Calculated properties

We ran HISS on C₆Al₂Cl₁₀N₂S₄ (P1̄) and found that its calculated energy gap is 1.7 eV.
When Mg3BeN2O (P4/mmm) is calculated with HISS, the calculated energy gap is 3.1 eV.
When Ba2ScO4 (I4/mmm) is calculated with DFT (LDA), the calculated energy gap is 0.0 eV.
When Mn₂As₂O₇ (C2/m) (no spin) is calculated with LDA+U, the calculated energy gap is 0.0 eV.
When HfCr₄Al₃ (P4/mmm) is calculated with DFT (PBEsol), the calculated energy gap is 0.0 eV.
When Al2Ge2O7 (P43212) is calculated with DSH, the calculated energy gap is 6.9 eV.
As measured, WSi2 (hexagonal, P6222) has a band gap of 0.4 eV (film, resistivity vs temperature). When hexagonal WSi₂ (-1% uniaxial strain along [0001]) is calculated with M06-2X, the calculated energy gap is 2.6 eV.
When Ga₄NP₂As (Cm) is calculated with hybrid DFT (HSE06), the calculated energy gap is 0.5 eV.
We ran DD-RSH-CAM on C₄H₆S₂ (P2₁/c) and found that its calculated energy gap is 4.3 eV.
When Pd₅Cu₃ (C2/m) is calculated with DFT (PBEsol), the calculated energy gap is 0.0 eV.
We ran hybrid DFT (HSE06) on Si2C3 (Imm2) and found that its calculated energy gap is 0.0 eV.
When Sc₃AlO₆ (R3) is calculated with WC, the calculated energy gap is 4.3 eV.
We ran hybrid DFT (HSE06) on LiHg₂TlSe₄ (I4̄2m) and found that its calculated energy gap is 0.9 eV.
In experiments on Mg0.5Zn0.5O (alloy), the band gap is 4.5 eV (film). We ran HSE06@PBE on MgZnO₂ (Cm) (+0.8% biaxial strain in the (001) plane) and found that its calculated energy gap is 3.6 eV.
We ran HSE06+D3 on Hf4SnSSe9 (Cm) and found that its calculated energy gap is 1.0 eV.
When MnFeCoNi (Pmmm) is calculated with WC, the calculated energy gap is 0.0 eV.
We ran GW (G₀W₀@r2SCAN) on a nanosheet of MgCl₂ (+1% biaxial strain in its plane) (remark: doubtful) and found that its calculated energy gap is 10.0 eV.
We ran SCAN+rVV10 on BaSb (P6₃/mmc) and found that its calculated energy gap is 0.0 eV.
When Y₃PdZn₂ (P4/mmm) (+2.4% uniaxial strain along [001]) is calculated with r2SCAN+rVV10, the calculated energy gap is 0.0 eV.
When NaLiGeTeO6 (R3) (+1% biaxial strain in the (0001) plane) is calculated with GW (G₀W₀@r2SCAN), the calculated energy gap is 6.0 eV.
When Mo₂Au (I4/mmm) (at 20 GPa) is calculated with HSEsol, the calculated energy gap is 0.0 eV.
When CSe2 (P42/mnm) is calculated with LAK, the calculated energy gap is 2.6 eV.
When Sn3TeS3Se2 (P3m1) (on the lattice of Pt3TeS3Se2) is calculated with MVS, the calculated energy gap is 0.0 eV.
We ran HSE12s on Bi₂Sb₂Se₃Te₃ (Pm) and found that its calculated energy gap is 0.0 eV.